At the ωB97X-D3(BJ) level, the gas-phase protolysis GaF3 + HI → GaF2I + HF shows a Ga–I internuclear separation for the new bond in the first-listed product of 2.41 angstrom, a BO_Mayer(Ga–I) of the new bond in product 1 of 1.22, a Hirshfeld atomic charge of gallium in product 1 of 0.63 e, a H–F internuclear separation for the new bond in the second-listed product of 0.93 angstrom and a Mayer bond index for the H-F bond formed in the second product of 0.97.
According to hybrid DFT (HSE06), Ge_Te defect in a free-standing 2H-MoTe$_2$ monolayer (remark: not checked against measurements) has a formation energy when neutral (from diamond-structure Ge and solid Te) of 1.66 eV.